HSE06+D3(BJ) predicts that P2 S3 (space group Pnma) has a calculated direct band gap of 1.574 eV.
HSE06 hybrid DFT gives K2CaSnO4 (space group P2/m) a calculated direct band gap of 3.660 eV.
PBE0 predicts that Ca2MgSbBi (space group Cmc21) has a calculated direct band gap of 1.538 eV.
HSE06 hybrid DFT gives Cd1 I6 K2 Sn1 (space group R3) a calculated direct band gap of 2.353 eV and a reciprocal of the direction-averaged inverse hole effective mass of 0.721 mₑ.